Computed values

monoclinic ordered PbSnSe₀.₅Te₀.₇₅S₀.₇₅ (C2/m)
functional: DFT (PBEsol)
remark: doubtful: the cell and its end members may not have kept one structure
energy of mixing ΔE_mix (reference states: Pb₂Sn₂SeTe₃ and Pb₂Sn₂SeS₃, both in space group Cmmm): 19.66 meV per atom